First-principles data

formula & space group & system & theory & result \\
\hline
Ti$_{2}$SnS$_{2}$Se$_{4}$ & P3m1 & - & r²SCAN+D3(BJ)-ATM & mean density of states in a window of roughly ±0.2 eV centred on E$_{F}$ 0.106 states/eV per atom \\
Sn2CGe & P63mc & -3.6% biaxial strain in the (10-10) plane & HSE06 & mean density of states in a window of roughly ±0.2 eV centred on E$_{F}$ 0.097 states/eV per atom; strain energy E$_{s}$ 30.38 meV/atom; direction-averaged in-plane stress σ$_{ip}$ (positive for tension) -6.633 GPa \\